Computed values

Cs2CrF5 in P4/mmm, No. 123
functional: r2SCAN+rVV10
enthalpy of formation: -3.19 eV per atom

Zr4S7Te in R3m, No. 160
functional: r²SCAN
enthalpy of formation: -1.71 eV per atom

Cr3WCu4Al4 in I4mm, No. 107
functional: PBEsol
electronic density of states near the Fermi level (within about 0.4 eV): 0.469 states/eV per atom
Hill-averaged shear modulus GH: 87.87 GPa
Young's modulus (Voigt–Reuss–Hill average): 225.7 GPa
highest zone-center phonon frequency of the computed cell: 348.8 cm⁻¹
ΔH_mix relative to CrCuAl (P4/nmm) and WCuAl (P4/nmm): 11.25 meV per atom
Poisson's ratio (Voigt–Reuss–Hill average): 0.284

Al3PSb2 in I-4m2, No. 119
functional: r²SCAN
lattice parameter a: 4.203 Å
c-axis length: 17.82 Å
volumetric mass density: 3.751 g/cm^3
average distance from each atom to its closest neighbor: 2.545 Å
shortest P–neighbor distance in the first coordination shell: 2.452 Å
distance from P to its farthest first-shell neighbor: 2.452 Å